Calculated properties

At the r2SCAN level, rhombohedral W2Ta5 (#166) shows a width of the hyperbolic energy window of 0.00 eV, a chroma C* of 1, a L* of 75.7, an a* (CIE 1976 L*a*b*) of 0.00, a color coordinate b* of 0.0 and a minimum plasma frequency over polarization directions of 5.93 eV.
At the r2SCAN level, tetragonal NbZrSb (#139) shows a width of the hyperbolic energy window of 0.00 eV, a L* of 78.7, an a* (CIE 1976 L*a*b*) of -1, a minimum plasma frequency over polarization directions of 2.82 eV, an ωp,mid/ωp,max (principal values) of 1 and a solar absorptance αs (flat surface) of 44 %.